Relaxed structures from a DFT study of Mn substituting for Ru at the Σ5 (210)[001] symmetric tilt grain boundary in CsCl-type RuAl

They can include metastable forms and reference structures, such as a clean host or a free molecule. Learned potentials proposed many of the starting structures, and made any amorphous part.

A periodic cell (Al102MnRu101, net moment 3.9 μB), relaxed in r2SCAN with the first 36 atoms held:
204
Lattice="8.9491 0 0 0 13.3405 0 0 0 23.1187" pbc="T T T"
Al 1.492 8.792 0.239
Al 4.475 8.792 0.239
Al 7.458 8.792 0.239
Ru 0 10.866 0.193
Ru 2.983 10.866 0.193
Ru 5.966 10.866 0.193
Al 1.492 2.019 0.323
Al 4.475 2.019 0.323
Al 7.458 2.019 0.323
Ru 0 4.009 0.529
Ru 2.983 4.009 0.529
Ru 5.966 4.009 0.529
Al 1.492 5.805 1.626
Al 4.475 5.805 1.626
Al 7.458 5.805 1.626
Al 1.492 12.457 1.63
Al 4.475 12.457 1.63
Al 7.458 12.457 1.63
Ru 0 7.885 1.984
Ru 2.983 7.885 1.984
Ru 5.966 7.885 1.984
Al 1.492 3.628 21.249
Al 4.475 3.628 21.249
Al 7.458 3.628 21.249
Ru 0 8.159 21.508
Ru 2.983 8.159 21.508
Ru 5.966 8.159 21.508
Ru 0 1.497 21.608
Ru 2.983 1.497 21.608
Ru 5.966 1.497 21.608
Al 1.492 12.789 22.153
Al 4.475 12.789 22.153
Al 7.458 12.789 22.153
Ru 1.492 6.187 22.344
Ru 4.475 6.187 22.344
Ru 7.458 6.187 22.344
Ru 0 1.168 2.051
Ru 2.983 1.168 2.051
Ru 5.967 1.168 2.051
Al 1.492 3.219 2.713
Al 4.475 3.219 2.713
Al 7.458 3.22 2.713
Al 1.491 9.86 2.737
Al 4.475 9.86 2.738
Al 7.458 9.86 2.737
Ru 0 5.168 3.465
Ru 2.983 5.167 3.465
Ru 5.966 5.167 3.465
Ru 0.001 11.798 3.459
Ru 2.983 11.798 3.458
Ru 5.967 11.798 3.458
Al 1.491 0.494 4.094
Al 4.475 0.494 4.092
Al 7.459 0.494 4.094
Al 1.491 7.203 4.058
Al 4.475 7.203 4.058
Al 7.458 7.203 4.058
Ru 0 2.491 4.704
Ru 2.984 2.492 4.705
Ru 5.966 2.492 4.705
Ru 0.001 9.169 4.724
Ru 2.982 9.169 4.722
Ru 5.968 9.169 4.722
Al 1.489 4.461 5.449
Al 4.475 4.461 5.45
Al 7.46 4.461 5.45
Al 1.492 11.115 5.512
Al 4.475 11.117 5.501
Al 7.458 11.114 5.512
Ru 0 6.511 6.053
Ru 2.981 6.506 6.05
Ru 5.967 6.507 6.051
Ru 0.001 13.137 6.077
Ru 2.984 13.137 6.074
Ru 5.966 13.137 6.073
Al 1.492 1.819 6.697
Al 4.475 1.82 6.7
Al 7.458 1.818 6.698
Al 1.492 8.497 6.71
Al 4.474 8.491 6.704
Al 7.457 8.497 6.711
Ru 0 3.795 7.439
Ru 2.981 3.795 7.437
Ru 5.968 3.795 7.437
Ru 0 10.409 7.532
Ru 2.997 10.411 7.526
Ru 5.953 10.411 7.525
Al 1.488 5.824 7.964
Al 4.475 5.817 7.96
Al 7.461 5.824 7.964
Al 1.497 12.477 8.035
Al 4.475 12.487 8.037
Al 7.453 12.477 8.035
Ru 0.001 1.16 8.723
Ru 2.981 1.163 8.723
Ru 5.969 1.163 8.723
Ru 0 7.792 8.83
Ru 2.994 7.777 8.808
Ru 5.955 7.778 8.809
Al 1.49 3.074 9.459
Al 4.475 3.075 9.454
Al 7.46 3.075 9.459
Al 1.54 9.738 9.584
Al 7.41 9.739 9.584
Al 4.475 9.715 9.669
Ru 0.001 5.172 9.948
Ru 2.982 5.168 9.94
Ru 5.969 5.168 9.94
Ru 0.001 11.81 10.056
Ru 2.986 11.844 10.053
Ru 5.964 11.844 10.053
Al 1.486 0.546 10.591
Al 4.475 0.549 10.591
Al 7.464 0.545 10.591
Ru 1.497 7.131 10.803
Ru 4.473 7.119 10.788
Ru 7.452 7.131 10.803
Ru 0 2.472 11.752
Ru 2.982 2.461 11.75
Ru 5.967 2.462 11.751
Al 1.496 4.537 11.8
Al 4.475 4.529 11.793
Al 7.454 4.538 11.8
Mn 0 9.186 11.913
Al 1.492 11.344 11.888
Al 4.475 11.315 11.887
Al 7.458 11.344 11.887
Ru 2.937 9.343 12.082
Ru 6.012 9.342 12.081
Al 1.487 0.878 13.191
Al 4.475 0.875 13.192
Al 7.461 0.878 13.191
Al 1.535 7.476 13.214
Al 4.475 7.539 13.18
Al 7.414 7.475 13.214
Ru 0 5.449 13.545
Ru 2.993 5.434 13.55
Ru 5.956 5.434 13.55
Ru 0 12.165 13.626
Ru 2.981 12.167 13.615
Ru 5.968 12.166 13.615
Al 1.491 3.472 14.302
Al 4.475 3.463 14.306
Al 7.458 3.472 14.302
Al 1.524 10.13 14.305
Al 4.475 10.124 14.289
Al 7.425 10.13 14.305
Ru -0.001 1.541 15.032
Ru 2.981 1.536 15.025
Ru 5.968 1.535 15.025
Ru 0 8.184 15
Ru 2.987 8.17 15.029
Ru 5.962 8.17 15.029
Al 1.49 6.132 15.626
Al 4.475 6.134 15.624
Al 7.459 6.132 15.626
Al 1.498 12.843 15.667
Al 4.475 12.846 15.659
Al 7.451 12.843 15.667
Ru 0 4.164 16.285
Ru 2.984 4.165 16.287
Ru 5.966 4.165 16.287
Ru 0 10.843 16.259
Ru 2.991 10.85 16.283
Ru 5.958 10.85 16.283
Al 1.494 8.878 17.01
Al 4.475 8.873 17.017
Al 7.456 8.878 17.01
Al 1.494 2.226 17.087
Al 4.475 2.226 17.084
Al 7.455 2.226 17.087
Ru 0 0.207 17.642
Ru 2.984 0.204 17.644
Ru 5.965 0.204 17.644
Ru 0 6.831 17.613
Ru 2.982 6.829 17.617
Ru 5.968 6.829 17.617
Al 1.491 4.841 18.264
Al 4.475 4.842 18.265
Al 7.459 4.841 18.264
Al 1.487 11.519 18.262
Al 4.475 11.521 18.273
Al 7.462 11.519 18.261
Ru 0 9.54 18.999
Ru 2.982 9.542 19.002
Ru 5.968 9.542 19.002
Ru 0.001 2.938 19.115
Ru 2.985 2.939 19.116
Ru 5.966 2.939 19.116
Al 1.492 7.517 19.527
Al 4.475 7.517 19.528
Al 7.458 7.517 19.527
Al 1.492 0.857 19.599
Al 4.475 0.856 19.601
Al 7.458 0.857 19.599
Ru 0 12.172 20.288
Ru 2.982 12.172 20.289
Ru 5.968 12.172 20.289
Ru 0 5.555 20.361
Ru 2.983 5.552 20.365
Ru 5.967 5.551 20.365
Al 1.491 10.256 21.023
Al 4.475 10.256 21.023
Al 7.459 10.255 21.023

A periodic cell (Al102MnRu101, net moment 3.4 μB), relaxed in r2SCAN with the first 36 atoms held:
204
Lattice="8.9491 0 0 0 13.3405 0 0 0 23.1187" pbc="T T T"
Al 1.492 8.792 0.239
Al 4.475 8.792 0.239
Al 7.458 8.792 0.239
Ru 0 10.866 0.193
Ru 2.983 10.866 0.193
Ru 5.966 10.866 0.193
Al 1.492 2.019 0.323
Al 4.475 2.019 0.323
Al 7.458 2.019 0.323
Ru 0 4.009 0.529
Ru 2.983 4.009 0.529
Ru 5.966 4.009 0.529
Al 1.492 5.805 1.626
Al 4.475 5.805 1.626
Al 7.458 5.805 1.626
Al 1.492 12.457 1.63
Al 4.475 12.457 1.63
Al 7.458 12.457 1.63
Ru 0 7.885 1.984
Ru 2.983 7.885 1.984
Ru 5.966 7.885 1.984
Al 1.492 3.628 21.249
Al 4.475 3.628 21.249
Al 7.458 3.628 21.249
Ru 0 8.159 21.508
Ru 2.983 8.159 21.508
Ru 5.966 8.159 21.508
Ru 0 1.497 21.608
Ru 2.983 1.497 21.608
Ru 5.966 1.497 21.608
Al 1.492 12.789 22.153
Al 4.475 12.789 22.153
Al 7.458 12.789 22.153
Ru 1.492 6.187 22.344
Ru 4.475 6.187 22.344
Ru 7.458 6.187 22.344
Ru 0 1.167 2.051
Ru 2.983 1.167 2.051
Ru 5.966 1.167 2.051
Al 1.492 3.219 2.713
Al 4.475 3.218 2.713
Al 7.458 3.219 2.713
Al 1.491 9.861 2.737
Al 4.475 9.862 2.736
Al 7.458 9.861 2.737
Ru 0 5.166 3.465
Ru 2.983 5.166 3.465
Ru 5.966 5.166 3.465
Ru 0 11.797 3.463
Ru 2.983 11.797 3.462
Ru 5.967 11.797 3.462
Al 1.492 0.493 4.093
Al 4.475 0.494 4.092
Al 7.458 0.493 4.093
Al 1.492 7.202 4.057
Al 4.475 7.202 4.056
Al 7.457 7.202 4.057
Ru 0 2.489 4.705
Ru 2.983 2.49 4.705
Ru 5.967 2.49 4.705
Ru 0.001 9.171 4.722
Ru 2.984 9.171 4.721
Ru 5.966 9.171 4.721
Al 1.492 4.459 5.448
Al 4.475 4.458 5.449
Al 7.457 4.459 5.448
Al 1.492 11.109 5.521
Al 4.475 11.11 5.52
Al 7.458 11.109 5.521
Ru 0 6.506 6.048
Ru 2.985 6.505 6.048
Ru 5.964 6.505 6.048
Ru 0.001 13.133 6.074
Ru 2.984 13.134 6.075
Ru 5.966 13.134 6.075
Al 1.492 1.818 6.699
Al 4.475 1.818 6.698
Al 7.458 1.818 6.699
Al 1.496 8.494 6.697
Al 4.475 8.494 6.7
Al 7.454 8.494 6.697
Ru 0 3.795 7.436
Ru 2.984 3.795 7.438
Ru 5.965 3.795 7.438
Ru 0 10.395 7.553
Ru 2.985 10.398 7.551
Ru 5.965 10.398 7.551
Al 1.496 5.821 7.959
Al 4.475 5.819 7.968
Al 7.453 5.821 7.959
Al 1.495 12.482 8.031
Al 4.475 12.482 8.035
Al 7.455 12.482 8.032
Ru 0.001 1.165 8.721
Ru 2.985 1.167 8.723
Ru 5.965 1.167 8.723
Ru 0 7.787 8.785
Ru 2.987 7.784 8.803
Ru 5.962 7.784 8.803
Al 1.493 3.081 9.459
Al 4.475 3.085 9.461
Al 7.457 3.081 9.459
Al 1.493 9.707 9.685
Al 4.475 9.707 9.693
Al 7.457 9.707 9.685
Ru 0.001 5.18 9.935
Ru 2.978 5.181 9.95
Ru 5.973 5.181 9.95
Ru 0.001 11.84 10.037
Ru 2.982 11.839 10.043
Ru 5.968 11.839 10.043
Al 1.495 0.548 10.589
Al 4.475 0.549 10.594
Al 7.455 0.548 10.589
Ru 4.474 7.146 10.795
Ru 1.476 7.152 10.77
Ru 7.472 7.152 10.77
Ru 0 2.454 11.732
Ru 2.979 2.482 11.754
Ru 5.97 2.482 11.754
Al 4.475 4.548 11.794
Al 1.471 4.552 11.804
Al 7.479 4.552 11.804
Al 1.485 11.328 11.873
Al 4.475 11.326 11.876
Al 7.464 11.328 11.873
Ru 2.982 9.345 12.098
Ru 5.968 9.345 12.098
Ru 0 9.325 12.166
Al 1.487 0.882 13.187
Al 4.474 0.897 13.188
Al 7.461 0.882 13.187
Al 1.521 7.527 13.154
Al 4.475 7.546 13.199
Al 7.429 7.527 13.154
Ru 2.984 5.452 13.543
Ru 5.966 5.451 13.543
Ru 0 5.519 13.573
Ru 0 12.164 13.612
Ru 2.988 12.187 13.597
Ru 5.961 12.188 13.596
Al 1.541 10.165 14.247
Al 7.408 10.166 14.247
Al 1.49 3.476 14.299
Al 4.475 3.469 14.289
Al 7.459 3.475 14.298
Al 4.475 10.121 14.274
Ru 0 1.536 15.02
Ru 2.979 1.536 15.025
Ru 5.969 1.536 15.024
Ru 2.925 8.167 15.028
Ru 6.024 8.167 15.028
Mn 0 8.188 15.117
Al 1.544 6.071 15.625
Al 4.475 6.131 15.622
Al 7.406 6.071 15.625
Al 1.484 12.828 15.654
Al 4.475 12.847 15.653
Al 7.465 12.828 15.654
Ru 0 10.748 16.227
Ru 2.997 4.145 16.291
Ru 5.953 4.145 16.291
Ru 0 4.168 16.278
Ru 2.987 10.85 16.264
Ru 5.963 10.85 16.264
Al 4.475 8.881 17.015
Al 1.485 2.221 17.083
Al 4.475 2.207 17.091
Al 7.464 2.221 17.083
Al 1.566 8.912 17.091
Al 7.383 8.912 17.091
Ru 0 6.893 17.513
Ru 0 0.187 17.634
Ru 2.977 0.201 17.639
Ru 5.972 0.201 17.638
Ru 2.985 6.83 17.614
Ru 5.965 6.83 17.615
Al 4.475 4.84 18.27
Al 1.484 4.853 18.253
Al 7.466 4.853 18.253
Al 1.491 11.513 18.256
Al 4.475 11.529 18.256
Al 7.458 11.513 18.256
Ru 0.001 9.544 19.003
Ru 3.006 9.55 19.032
Ru 5.944 9.55 19.032
Ru 0.001 2.944 19.109
Ru 2.98 2.942 19.113
Ru 5.97 2.942 19.113
Al 1.484 7.514 19.519
Al 4.475 7.502 19.532
Al 7.466 7.514 19.519
Al 1.488 0.858 19.596
Al 4.475 0.859 19.595
Al 7.461 0.858 19.596
Ru 0 12.173 20.286
Ru 2.983 12.175 20.286
Ru 5.968 12.175 20.286
Ru 0.001 5.557 20.355
Ru 2.978 5.55 20.365
Ru 5.972 5.55 20.365
Al 1.487 10.258 21.026
Al 7.462 10.258 21.026
Al 4.475 10.269 21.055

A slab (Al102MnRu101, net moment 0.1 μB), relaxed in r2SCAN with the first 36 atoms held:
204
Lattice="8.9491 0 0 0 13.3405 0 0 0 34.93" pbc="T T F"
Al 1.495 3.651 14.6
Al 4.478 3.651 14.6
Al 7.461 3.651 14.6
Ru 0.003 8.196 14.879
Ru 2.986 8.196 14.879
Ru 5.969 8.196 14.879
Ru 0.003 1.522 14.97
Ru 2.986 1.522 14.97
Ru 5.969 1.522 14.97
Al 1.495 12.817 15.51
Al 4.478 12.817 15.51
Al 7.461 12.817 15.51
Ru 1.495 6.225 15.707
Ru 4.478 6.225 15.707
Ru 7.461 6.225 15.707
Ru 0.003 10.901 16.637
Ru 2.986 10.901 16.637
Ru 5.969 10.901 16.637
Al 1.495 8.833 16.731
Al 4.478 8.833 16.731
Al 7.461 8.833 16.731
Al 1.495 2.046 16.805
Al 4.478 2.046 16.805
Al 7.461 2.046 16.805
Ru 0.003 4.036 16.999
Ru 2.986 4.036 16.999
Ru 5.969 4.036 16.999
Al 1.495 5.83 18.106
Al 4.478 5.83 18.106
Al 7.461 5.83 18.106
Al 1.495 12.474 18.094
Al 4.478 12.474 18.094
Al 7.461 12.474 18.094
Ru 0.003 7.904 18.471
Ru 2.986 7.904 18.471
Ru 5.969 7.904 18.471
Al 1.494 0.7 6.539
Al 4.478 0.7 6.539
Al 7.461 0.7 6.539
Al 1.495 7.336 6.501
Al 4.478 7.336 6.501
Al 7.461 7.336 6.501
Ru 0.003 5.449 7.019
Ru 2.986 5.449 7.019
Ru 5.969 5.449 7.019
Ru 0.003 12.149 7.021
Ru 2.986 12.149 7.021
Ru 5.969 12.149 7.021
Al 1.495 3.527 7.737
Al 4.478 3.527 7.737
Al 7.461 3.527 7.737
Al 1.495 10.204 7.706
Al 4.478 10.204 7.706
Al 7.461 10.204 7.706
Ru 0.003 1.567 8.327
Ru 2.986 1.567 8.327
Ru 5.969 1.567 8.327
Ru 0.003 8.225 8.272
Ru 2.986 8.225 8.272
Ru 5.969 8.225 8.272
Al 1.495 6.178 9.001
Al 4.478 6.178 9.001
Al 7.461 6.178 9.001
Al 1.495 12.86 9.025
Al 4.478 12.86 9.025
Al 7.461 12.86 9.025
Ru 0.003 4.186 9.703
Ru 2.986 4.186 9.703
Ru 5.969 4.186 9.703
Ru 0.003 10.868 9.674
Ru 2.986 10.868 9.674
Ru 5.969 10.868 9.674
Al 1.495 8.878 10.322
Al 4.478 8.878 10.322
Al 7.461 8.878 10.322
Al 1.495 2.233 10.421
Al 4.478 2.233 10.421
Al 7.461 2.233 10.421
Ru 0.004 0.225 11
Ru 2.986 0.225 11
Ru 5.97 0.225 11
Ru 0.004 6.862 10.974
Ru 2.987 6.862 10.974
Ru 5.97 6.862 10.974
Al 1.495 4.878 11.65
Al 4.478 4.878 11.65
Al 7.461 4.878 11.65
Al 1.495 11.549 11.64
Al 4.478 11.549 11.64
Al 7.461 11.549 11.64
Ru 0.004 9.561 12.336
Ru 2.986 9.561 12.336
Ru 5.97 9.561 12.336
Ru 0.004 2.963 12.468
Ru 2.987 2.963 12.468
Ru 5.97 2.963 12.469
Al 1.495 7.555 12.891
Al 4.478 7.555 12.891
Al 7.461 7.555 12.891
Al 1.495 0.892 12.957
Al 4.478 0.892 12.957
Al 7.461 0.892 12.957
Ru 0.003 12.207 13.644
Ru 2.986 12.207 13.644
Ru 5.969 12.207 13.644
Ru 0.004 5.592 13.729
Ru 2.986 5.592 13.729
Ru 5.97 5.592 13.73
Al 1.495 10.282 14.361
Al 4.478 10.282 14.361
Al 7.461 10.282 14.361
Ru 0.003 1.188 18.534
Ru 2.986 1.188 18.534
Ru 5.969 1.188 18.533
Al 1.495 3.239 19.198
Al 4.479 3.24 19.199
Al 7.46 3.24 19.199
Al 1.495 9.865 19.248
Al 4.481 9.864 19.251
Al 7.458 9.864 19.251
Ru 0.003 5.188 19.945
Ru 2.987 5.188 19.945
Ru 5.97 5.191 19.947
Ru 0.003 11.815 19.915
Ru 2.987 11.815 19.915
Ru 5.97 11.816 19.916
Al 1.495 0.508 20.574
Al 4.478 0.508 20.574
Al 7.461 0.508 20.574
Al 1.495 7.208 20.564
Al 4.479 7.206 20.568
Al 7.461 7.206 20.568
Ru 0.003 2.509 21.192
Ru 2.986 2.509 21.192
Ru 5.97 2.509 21.193
Ru 0.002 9.169 21.22
Ru 2.988 9.169 21.22
Ru 5.97 9.166 21.229
Al 1.495 4.487 21.924
Al 4.48 4.489 21.925
Al 7.46 4.489 21.925
Al 1.495 11.148 21.934
Al 4.479 11.146 21.938
Al 7.461 11.146 21.938
Ru 0.007 6.51 22.578
Ru 2.984 6.51 22.578
Ru 5.97 6.517 22.589
Ru 0.003 13.153 22.559
Ru 2.987 13.153 22.56
Ru 5.97 13.151 22.559
Al 1.495 1.829 23.186
Al 4.479 1.833 23.185
Al 7.461 1.832 23.185
Al 1.495 8.503 23.208
Al 4.465 8.496 23.226
Al 7.475 8.497 23.226
Ru 0.007 3.82 23.899
Ru 2.983 3.82 23.899
Ru 5.97 3.825 23.906
Ru 0.007 10.467 23.927
Ru 2.984 10.467 23.927
Ru 5.97 10.451 23.93
Al 1.495 5.829 24.539
Al 4.471 5.818 24.528
Al 7.469 5.818 24.528
Al 1.495 12.47 24.562
Al 4.483 12.467 24.559
Al 7.457 12.467 24.559
Ru 0 1.118 25.169
Ru 2.991 1.118 25.169
Ru 5.97 1.125 25.168
Ru 0.002 7.804 25.318
Ru 2.99 7.804 25.318
Ru 5.97 7.796 25.349
Al 4.473 3.081 25.849
Al 7.468 3.081 25.849
Al 1.496 3.058 25.851
Al 1.496 9.846 25.904
Al 4.473 9.858 25.9
Al 7.468 9.857 25.9
Ru 0.015 5.12 26.543
Ru 2.976 5.12 26.542
Ru 5.97 5.129 26.538
Ru 0.005 11.891 26.646
Ru 2.988 11.892 26.646
Ru 5.971 11.877 26.643
Al 1.496 0.537 27.169
Al 4.495 0.531 27.164
Al 7.447 0.532 27.164
Mn 1.497 7.089 27.33
Ru 4.442 7.102 27.282
Ru 7.499 7.103 27.282
Ru 3.008 2.466 27.861
Ru 5.97 2.507 27.858
Ru 8.933 2.467 27.861
Ru 3.013 9.123 27.882
Ru 5.97 9.094 27.88
Ru 8.929 9.122 27.881
Al 1.496 4.319 28.385
Al 4.467 4.411 28.399
Al 7.473 4.411 28.399
Al 1.496 11.032 28.417
Al 4.484 11.04 28.417
Al 7.458 11.038 28.417

A slab (Al102MnRu101, net moment 5.5 μB), relaxed in r2SCAN with the first 36 atoms held:
204
Lattice="8.9491 0 0 0 13.3405 0 0 0 34.93" pbc="T T F"
Al 1.495 3.651 14.6
Al 4.478 3.651 14.6
Al 7.461 3.651 14.6
Ru 0.003 8.196 14.879
Ru 2.986 8.196 14.879
Ru 5.969 8.196 14.879
Ru 0.003 1.522 14.97
Ru 2.986 1.522 14.97
Ru 5.969 1.522 14.97
Al 1.495 12.817 15.51
Al 4.478 12.817 15.51
Al 7.461 12.817 15.51
Ru 1.495 6.225 15.707
Ru 4.478 6.225 15.707
Ru 7.461 6.225 15.707
Ru 0.003 10.901 16.637
Ru 2.986 10.901 16.637
Ru 5.969 10.901 16.637
Al 1.495 8.833 16.731
Al 4.478 8.833 16.731
Al 7.461 8.833 16.731
Al 1.495 2.046 16.805
Al 4.478 2.046 16.805
Al 7.461 2.046 16.805
Ru 0.003 4.036 16.999
Ru 2.986 4.036 16.999
Ru 5.969 4.036 16.999
Al 1.495 5.83 18.106
Al 4.478 5.83 18.106
Al 7.461 5.83 18.106
Al 1.495 12.474 18.094
Al 4.478 12.474 18.094
Al 7.461 12.474 18.094
Ru 0.003 7.904 18.471
Ru 2.986 7.904 18.471
Ru 5.969 7.904 18.471
Al 1.494 0.699 6.539
Al 4.478 0.699 6.539
Al 7.461 0.699 6.539
Al 1.495 7.336 6.501
Al 4.478 7.336 6.501
Al 7.461 7.336 6.501
Ru 0.003 5.449 7.019
Ru 2.986 5.449 7.019
Ru 5.969 5.449 7.019
Ru 0.003 12.149 7.021
Ru 2.986 12.149 7.021
Ru 5.969 12.149 7.021
Al 1.495 3.527 7.737
Al 4.478 3.527 7.737
Al 7.461 3.527 7.737
Al 1.495 10.204 7.706
Al 4.478 10.204 7.706
Al 7.461 10.204 7.706
Ru 0.003 1.567 8.327
Ru 2.986 1.567 8.327
Ru 5.969 1.567 8.327
Ru 0.003 8.225 8.272
Ru 2.986 8.225 8.272
Ru 5.969 8.225 8.272
Al 1.495 6.177 9.001
Al 4.478 6.177 9.001
Al 7.461 6.177 9.001
Al 1.495 12.86 9.025
Al 4.478 12.86 9.025
Al 7.461 12.86 9.025
Ru 0.003 4.186 9.704
Ru 2.986 4.186 9.704
Ru 5.969 4.186 9.704
Ru 0.003 10.868 9.674
Ru 2.986 10.868 9.674
Ru 5.969 10.868 9.674
Al 1.495 8.878 10.322
Al 4.478 8.878 10.322
Al 7.461 8.878 10.322
Al 1.495 2.233 10.421
Al 4.478 2.233 10.421
Al 7.461 2.233 10.421
Ru 0.004 0.225 11
Ru 2.986 0.225 11
Ru 5.97 0.225 11
Ru 0.004 6.862 10.974
Ru 2.987 6.862 10.974
Ru 5.97 6.862 10.974
Al 1.495 4.878 11.65
Al 4.478 4.878 11.65
Al 7.461 4.878 11.65
Al 1.495 11.549 11.64
Al 4.478 11.549 11.64
Al 7.461 11.549 11.64
Ru 0.004 9.561 12.336
Ru 2.986 9.561 12.336
Ru 5.97 9.561 12.336
Ru 0.004 2.963 12.469
Ru 2.987 2.963 12.469
Ru 5.97 2.963 12.469
Al 1.495 7.555 12.891
Al 4.478 7.555 12.891
Al 7.461 7.555 12.891
Al 1.495 0.892 12.957
Al 4.478 0.892 12.957
Al 7.461 0.892 12.957
Ru 0.003 12.207 13.645
Ru 2.986 12.207 13.645
Ru 5.969 12.207 13.645
Ru 0.004 5.592 13.73
Ru 2.987 5.592 13.73
Ru 5.97 5.592 13.73
Al 1.495 10.282 14.361
Al 4.478 10.282 14.361
Al 7.461 10.282 14.361
Ru 0.003 1.186 18.532
Ru 2.987 1.186 18.533
Ru 5.969 1.186 18.533
Al 1.493 3.238 19.198
Al 4.478 3.238 19.199
Al 7.463 3.238 19.198
Al 1.494 9.864 19.254
Al 4.478 9.862 19.255
Al 7.461 9.865 19.252
Ru 0.004 5.19 19.943
Ru 2.984 5.19 19.942
Ru 5.972 5.189 19.942
Ru 0.004 11.816 19.92
Ru 2.987 11.813 19.918
Ru 5.969 11.813 19.918
Al 1.493 0.503 20.578
Al 4.478 0.504 20.578
Al 7.463 0.504 20.578
Al 1.492 7.211 20.561
Al 4.478 7.21 20.562
Al 7.463 7.211 20.56
Ru 0.004 2.503 21.19
Ru 2.983 2.504 21.189
Ru 5.973 2.504 21.189
Ru 0.001 9.169 21.227
Ru 2.986 9.169 21.229
Ru 5.972 9.168 21.23
Al 1.486 4.486 21.921
Al 4.479 4.493 21.896
Al 7.469 4.485 21.92
Al 1.492 11.143 21.947
Al 4.479 11.144 21.947
Al 7.463 11.144 21.947
Ru 0.002 6.521 22.576
Ru 2.979 6.519 22.569
Ru 5.978 6.519 22.567
Ru 0.003 13.146 22.568
Ru 2.982 13.143 22.562
Ru 5.974 13.144 22.562
Al 1.488 1.821 23.195
Al 4.48 1.81 23.181
Al 7.467 1.821 23.195
Al 1.488 8.499 23.226
Al 4.482 8.498 23.222
Al 7.463 8.496 23.239
Ru 0.001 3.813 23.903
Ru 3.005 3.815 23.866
Ru 5.953 3.818 23.868
Ru 0.003 10.456 23.946
Ru 2.984 10.453 23.941
Ru 5.972 10.455 23.943
Al 1.48 5.818 24.508
Al 4.482 5.843 24.474
Al 7.473 5.824 24.516
Al 1.49 12.475 24.575
Al 4.479 12.47 24.563
Al 7.466 12.472 24.574
Ru 2.989 1.121 25.179
Ru 5.971 1.12 25.181
Ru 0.001 1.15 25.259
Ru 0.014 7.78 25.378
Ru 2.983 7.794 25.356
Ru 5.963 7.79 25.375
Al 1.538 3.092 25.79
Al 7.411 3.106 25.797
Al 4.488 3.057 25.855
Al 7.467 9.849 25.925
Al 1.492 9.863 25.923
Al 4.477 9.853 25.917
Ru 3.007 5.111 26.42
Ru 5.945 5.14 26.443
Ru 0.011 5.075 26.56
Ru 0.002 11.897 26.663
Ru 3.005 11.888 26.652
Ru 5.957 11.883 26.654
Al 1.559 0.511 27.173
Al 7.397 0.512 27.179
Al 4.481 0.587 27.194
Ru 1.567 7.097 27.342
Ru 4.417 7.082 27.333
Ru 7.447 7.1 27.348
Ru 2.9 2.571 27.87
Ru 6.061 2.571 27.879
Ru 0.019 9.109 27.891
Ru 2.983 9.146 27.899
Ru 5.96 9.108 27.884
Mn 0.005 2.592 27.955
Al 4.476 4.466 28.356
Al 1.639 4.661 28.406
Al 7.329 4.665 28.411
Al 7.463 11.033 28.421
Al 1.488 11.063 28.428
Al 4.485 11.051 28.44
